DFT results

* cubic Br6Cs2Sn: r2SCAN+rVV10 net magnetic moment 0.00 μB per atom